Simulation summary

With r2SCAN+rVV10, we obtain for a shorted MIM capacitor with a wurtzite Al₀.₆₇Sc₀.₃₃N(0001) dielectric and Mo(110) electrodes (8 cation planes thick, ordered alloy with zigzag chains of the rarer cation, bcc Mo strained to fit the film, abrupt single-domain model, with 1/3 N removed and 1/3 O added for each outermost cation at its top interface, polarized toward the top interface) (remark: not checked against measurements) an out-of-plane zero-field polarization of the structure in the film's middle (counted from the layered hexagonal structure) of 105.8 μC/cm², an electric displacement field in the film's middle of 105.3 μC/cm², an out-of-plane strain in the film's middle (relative to the bulk at the same in-plane lattice) of 0.0 % and a mean out-of-plane polar cation-anion offset in the bulk of 0.50 Å.

Calculations on the short-circuited Mo(110)/Pca2_1-Hf₀.₅Zr₀.₅O₂(001)/Mo(110) heterostructure (N = 8 cation planes, ordered solid solution, bcc Mo coherently strained to the film, abrupt single-domain slab, P measured from cubic Fm-3m fluorite, one monolayer of Al in place of the top electrode's first plane, polarized toward the top interface) with r2SCAN+rVV10 (remark: not checked against measurements) yield an out-of-plane zero-field polarization of the structure in the film's middle (counted from cubic fluorite) of 45.6 μC/cm², an electric displacement field in the film's middle of 43.2 μC/cm², an out-of-plane strain in the film's middle (relative to the bulk at the same in-plane lattice) of 0.3 % and a mean out-of-plane polar cation-anion offset in the bulk of 0.29 Å.